First-principles data

- Cr(110)/HfO2(001) (tetragonal zirconia type) interface: r2SCAN+rVV10 (remark: this method failed a lab check: a work of adhesion's change between two substrates) work of interfacial separation per unit area 2.17 J/m^2, work of adhesion (capped at twice the metal surface energy) 2.17 J/m^2, wetting angle θ 108 deg
- orthorhombic Tl2BeF4(001) on top of orthorhombic CsPbBr3(010): r2SCAN+rVV10 interface separation energy 0.336 J/m^2, closest atomic contact across the interface 2.51 angstrom, interfacial dipole energy -1.11 eV